Simulation summary

Compound, Case, Method, Remark, Reaction energy from isolated reactants to isolated products [eV]
Si dangling bond (two Si and one O back bonds) near the interface of Al-doped HfO2/SiO2/Si(001), "0.4 Å into the Si from interface 4, the lower (001) face of Si against SiO2, total charge 0, reaction: Si• + H2 → Si-H + H", r2SCAN+rVV10, one path at one site in one model; an end point may not be fully relaxed; the same calculation in HSE06 missed its lab check, 0.98
Ga dangling bond back-bonded to three As atoms near the Al2O3/In0.5Ga0.5As(110) interface, "1.2 Å into the In0.5Ga0.5As from interface 1, the upper (110) face of In0.5Ga0.5As against Al2O3, total charge 0, reaction: Ga• + H2 → Ga-H + H", DFT-r2SCAN, one path at one site in one model; not checked against measurements, 1.69